Calculated properties

B3-type AlN with Lu at 16.7% cation-site occupancy, stress-free, one quasi-random Al40Lu8N48 cell; DFT (r2SCAN) (remark: not checked against measurements); energy relative to the wurtzite phase: 76.2 meV per formula unit
H(ads) on Rh(211) precovered with C5H5 at 2.2 groups/nm², 1.78 nm² cell; optB88-vdW//rev-vdW-DF2 (remark: the same calculation in rev-vdW-DF2 missed its lab check on clean surfaces); formation energy relative to H$_2$(g): -0.44 eV
Ta(HBr)NBr3 adsorbed on N-terminated ε-TaN(10-11); optB88-vdW//rev-vdW-DF2 (remark: the same calculation in rev-vdW-DF2 missed its lab check; some starts fell apart, so it may be short-lived); formation energy relative to Ta(s), HBr(g), NH$_3$(g) and H$_2$(g): -7.80 eV
gas-phase reaction CH2C(NH2)NH2 → CH2C(NH)NH2 + H; ωB97M(2)//PBE0-D3(BJ); ΔH_298K of reaction: 362.2 kJ/mol
H⁺ fragment ion production via e⁻ + NHCl → NCl + H⁺ + 2e⁻ in the gas phase; r2SCAN-D4//ωB97X-D3(BJ) (remark: not checked against measurements); reaction threshold energy from thermochemistry at 0 K: 16.79 eV
HF-induced scission of the Si–O linkage of Si(OH)F$_2$-OH in the aqueous phase, 3 further explicit waters, etchant at 1 mol/L, associative path; ωB97M-V/C-PCM//B3LYP-D4 (remark: this method missed its lab check); Gibbs free energy of the reactant complex relative to the separated reactants at 25 °C: 20.5 kJ/mol; free energy of TS1 (Si–F formation with H transfer) relative to the isolated reactants at 25 °C: 39.1 kJ/mol; free-energy difference at 25 °C (first intermediate, an adduct, minus separated reactants): 20.1 kJ/mol; Gibbs free energy change from the isolated reactants to the second transition state (hydrogen transfer) at 25 °C: 20.3 kJ/mol; free energy of intermediate 2 (an adduct) with respect to the isolated reactants at 25 °C: 14.7 kJ/mol; product-complex free energy at 25 °C, referenced to the free reactants: 14.8 kJ/mol
CdS (cadmium monosulfide) [F$\bar{4}$3m], shear displacement of 1/6[11$\bar{2}$] across the (111) slip plane, in the glide set, beside an intrinsic fault, as in twinning; DFT (r2SCAN) (remark: not checked against measurements); unstable stacking fault energy γ$_{usf}$ relative to the perfect crystal, relaxed only along the fault normal: 608 mJ/m²; u$_{max}$/u$_{slip}$ on the γ-line, with relaxation only perpendicular to the slip plane: 0.5; τ$_{max}$ (relaxed only along the normal): 8.61 GPa; generalized stacking fault energy (GSFE) at the end of the slip path, referenced to the perfect crystal, relaxed only normal to the fault plane: -9.9 mJ/m²
water attack in the aqueous phase that breaks the Si–Si bond of SiH(OH)-Si on a (100)-type edge of a ten-atom silicon cage passivated with hydrogen, 3 further explicit waters, in pure water, direct path with no adduct; ωB97M-V/C-PCM//B3LYP-D4 (remark: this method missed its lab check; the change with temperature is unreliable); decadic logarithm of the Eyring–Polanyi rate per bond in s⁻¹ at 80 °C in neat water: -1.4; decadic logarithm of the Eyring–Polanyi rate per bond in s⁻¹ at 160 °C in neat water: -0.4
cubic Y2O3 [Ia-3], interstitial H next to interstitial H, in its lowest form at each charge; DD-r2SCAN (remark: not checked against measurements); P$_{min}$ (q = 0), lowest principal value of the elastic dipole tensor P$_{ij}$ (P > 0 for expansion): 3.1 eV; P$_2$ (q = 0), elastic dipole tensor eigenvalue with P$_1$ ≤ P$_2$ ≤ P$_3$ (positive for expansion): 4.3 eV; highest principal component of the elastic dipole tensor, P$_{max}$ (charge state 0, positive for expansion of the host): 7.6 eV
bare (10$\bar{1}$0) surface of β-Si$_3$N$_4$, etch step CH3Cl(g) → CH3 (on 1 N) + Cl (on 1 Si), with the surface's N-Si parted (CH3Cl breaking its C-Cl bond), 1.32 nm² cell; r2SCAN+rVV10; out-of-plane dipole change per cell with the reaction products still adsorbed (relative to the surface before reaction, positive outwards): 0.20 e Å
Ru(CO)5 adsorbed on Ru/Si-terminated CsCl-type RuSi(110); r2SCAN+rVV10//rev-vdW-DF2 (remark: the same calculation in rev-vdW-DF2 missed its lab check on binding energies); harmonic ΔG$_{ads}$ at 200 °C, 10 Pa: -0.79 eV; harmonic ΔG$_{ads}$ at 300 °C, 10 Pa: -0.51 eV; harmonic ΔG$_{ads}$ at 400 °C, 10 Pa: -0.22 eV
the gas-phase protolysis TaF5 + HCl → TaClF4 + HF; PW6B95-D3(BJ)//ωB97X-D3(BJ) (remark: the same calculation in ωB97M-V missed its lab check on transition metals' reaction enthalpies); 298 K reaction enthalpy: 28.5 kJ/mol